crystal; symmetry; system; theory; remark; result
tetragonal HfY₃Mg₂; P4/mmm, #123; -; optB86b-vdW; -; mean density of states in a window of roughly ±0.2 eV centred on EF 1.070 states/eV per atom
orthorhombic Si₅C; Imm2, #44; 3 GPa; LDA; -; mean density of states in a window of roughly ±0.2 eV centred on EF 0.088 states/eV per atom
trigonal VTa₂SiC₄; P3m1, #156; -; SCAN; -; mean density of states in a window of roughly ±0.2 eV centred on EF 0.510 states/eV per atom
tetragonal SnPt₂Co; P4/mmm, #123; -; r2SCAN+rVV10; not the ground state; "mean density of states in a window of roughly ±0.2 eV centred on EF 0.391 states/eV per atom; average Fermi velocity 4.772 10⁵ m/s; spin polarization near the Fermi level -20.55 %; largest single-site spin moment (m_max) 1.899 μB"
CoPdNi4; F-43m; -; PBEsol; -; "mean density of states in a window of roughly ±0.2 eV centred on EF 1.564 states/eV per atom; spin polarization near the Fermi level -71.06 %; modulus of rigidity (Hill average) 92.44 GPa; Hill-averaged Young's modulus 242.0 GPa; C11 311.9 GPa; C12 160.9 GPa"
hexagonal AlCu₆Ge; P6̄m2, #187; -; LDA (VWN); -; mean density of states in a window of roughly ±0.2 eV centred on EF 0.323 states/eV per atom
tetragonal CdPt₂Sc; I4̄m2, #119; at the lattice parameters of ScPt₂In; BEEF-vdW; -; "mean density of states in a window of roughly ±0.2 eV centred on EF 0.411 states/eV per atom; average Fermi velocity 5.263 10⁵ m/s"
trigonal RuTi₂; P3̄m1, #164; -; SCAN; -; "mean density of states in a window of roughly ±0.2 eV centred on EF 0.618 states/eV per atom; spin polarization near the Fermi level 5.56 %; largest single-site spin moment (m_max) 1.211 μB"
tetragonal Ir₂Zr₂La; I4/mmm, #139; at the lattice parameters of LaTa₂Ir₂; WC; -; mean density of states in a window of roughly ±0.2 eV centred on EF 0.661 states/eV per atom
tetragonal CuPd₂Mg₃; P4/mmm, #123; -; r2SCAN; -; "mean density of states in a window of roughly ±0.2 eV centred on EF 0.332 states/eV per atom; directionally averaged bare plasma frequency 7.175 eV; bare c-axis plasma frequency ωp,c 7.485 eV; directionally averaged resistivity–mean free path product 9.361 10⁻¹⁶ Ω m²; ρλ figure of merit for basal-plane transport 9.103 10⁻¹⁶ Ω m²; ρλ along the c-axis 9.922 10⁻¹⁶ Ω m²"
orthorhombic Mo₃ReV₄; Fmmm, #69; -; r2SCAN+rVV10; -; mean density of states in a window of roughly ±0.2 eV centred on EF 0.636 states/eV per atom
RuLiZn2; Fm-3m; -; WC; -; mean density of states in a window of roughly ±0.2 eV centred on EF 0.457 states/eV per atom
tetragonal Cd₄ScZr₃; I4mm, #107; at the lattice parameters of Zr₃ScAu₄; WC; -; mean density of states in a window of roughly ±0.2 eV centred on EF 0.606 states/eV per atom
TiNbGa2; P4/mmm; -; HSE06; -; "mean density of states in a window of roughly ±0.2 eV centred on EF 0.353 states/eV per atom; average Fermi velocity 6.746 10⁵ m/s"
tetragonal Ga₄Co₃Fe; P4/mmm, #123; -; rVV10; doubtful; "mean density of states in a window of roughly ±0.2 eV centred on EF 0.579 states/eV per atom; spin polarization near the Fermi level -21.53 %"
trigonal La₃SeS₂; P3̄m1, #164; at the lattice parameters of Y₃SeS₂; GAM; -; mean density of states in a window of roughly ±0.2 eV centred on EF 0.695 states/eV per atom